Computed values

| compound | space group | case | theory | remark | result |
|---|---|---|---|---|---|
| orthorhombic Mo3CoNi2Si3(100) | Imm2, orthorhombic | 3.7 Å thick layer | r2SCAN | - | DOS near E_F (about ±0.2 eV) 0.777 states/eV per atom |
| rhombohedral InVCGe | R3m, rhombohedral | - | r2SCAN+rVV10 | - | DOS near E_F (about ±0.2 eV) 0.281 states/eV per atom; mean magnitude of the group velocity on the Fermi surface 3.949 10⁵ m/s |
| cubic YScPd2(110) | Fm-3m, cubic | 7.1 Å thick layer | vdW-DF3-opt1 | - | DOS near E_F (about ±0.2 eV) 0.691 states/eV per atom |
| Zr2ZnIn | - | (100) thin film, t_film ≈ 11 Å, surface ∥ parent {110}_tet | PBEsol | - | DOS near E_F (about ±0.2 eV) 1.021 states/eV per atom |
| monoclinic NiCu5 | C2/m, monoclinic | - | TASK | - | DOS near E_F (about ±0.2 eV) 0.407 states/eV per atom |
| tetragonal MgMnGe(100) | P4/nmm, tetragonal | 5.7 Å thick layer | PBEsol | - | DOS near E_F (about ±0.2 eV) 0.687 states/eV per atom; spin polarization near E_F -11.40 %; largest single-site spin moment (m_max) 2.688 μB |
| rhombohedral FeIr2Pd(11-20) | R-3m, rhombohedral | 5.4 Å thick layer | HSE06 | - | DOS near E_F (about ±0.2 eV) 0.552 states/eV per atom; spin polarization near E_F -23.83 %; largest single-site spin moment (m_max) 3.498 μB |
| monoclinic La3RuSn(010) | P21/m, monoclinic | 7.2 Å thick layer | r2SCAN | - | DOS near E_F (about ±0.2 eV) 0.762 states/eV per atom |
| SrPt2CuSi2 | P-3m1 | (10-10) surface, 3.6 Å film | PBEsol | - | DOS near E_F (about ±0.2 eV) 0.575 states/eV per atom |
| tetragonal Nb3In(110) | P4/mmm, tetragonal | 4.8 Å thick layer | HSE06 | - | DOS near E_F (about ±0.2 eV) 0.957 states/eV per atom |
| rhombohedral Ag4CuS2(0001) | R-3m, rhombohedral | 14.2 Å thick layer | vdW-DF3-opt2 | - | DOS near E_F (about ±0.2 eV) 0.409 states/eV per atom |
| Y8InSe4 | I4/m | (101) surface, 11.3 Å film | HSE06 | - | DOS near E_F (about ±0.2 eV) 0.518 states/eV per atom |
| tetragonal CaCu2Al2(100) | P4/nmm, tetragonal | 4.1 Å thick layer | PBEsol | doubtful | DOS near E_F (about ±0.2 eV) 0.589 states/eV per atom |
| Zr3GeO | Cmcm | - | LDA | - | DOS near E_F (about ±0.2 eV) 0.406 states/eV per atom |
| cubic ZrRhZnIn(110) | F-43m, cubic | 4.6 Å thick layer | HSE06 | - | DOS near E_F (about ±0.2 eV) 0.656 states/eV per atom |
| monoclinic Hf3WC4 | C2/m, monoclinic | - | HSE06 | - | DOS near E_F (about ±0.2 eV) 0.242 states/eV per atom |
| Zr2TiNb2N5 | I4mm | - | HSE06 | doubtful | DOS near E_F (about ±0.2 eV) 0.344 states/eV per atom |
| hafnium disilicide | - | (0001) thin film, ~11 Å thick, outermost Hf replaced by Nb | PBEsol | - | DOS near E_F (about ±0.2 eV) 0.635 states/eV per atom |
| hexagonal Ta2RuFe3(10-10) | P63/mmc, hexagonal | 12.4 Å thick layer | LDA | - | DOS near E_F (about ±0.2 eV) 1.484 states/eV per atom; spin polarization near E_F -11.78 %; largest single-site spin moment (m_max) 2.161 μB |
| orthorhombic TiV2C2 | Immm, orthorhombic | - | r2SCAN | - | DOS near E_F (about ±0.2 eV) 0.379 states/eV per atom |
| cubic HfGe(001) | Fm-3m, cubic | 10.7 Å thick layer | optB88-vdW | - | DOS near E_F (about ±0.2 eV) 0.231 states/eV per atom |
| Y5RhPd4 | P4/mmm | (101) surface, 6.8 Å film | vdW-DF3-opt2 | - | DOS near E_F (about ±0.2 eV) 0.683 states/eV per atom |
| orthorhombic LaNiGe2(001) | Cmcm, orthorhombic | 8.4 Å thick layer | HSE06 | - | DOS near E_F (about ±0.2 eV) 0.339 states/eV per atom |
| Ru3B | Cmcm | (110) surface, 13.3 Å film | PBEsol | - | DOS near E_F (about ±0.2 eV) 0.934 states/eV per atom |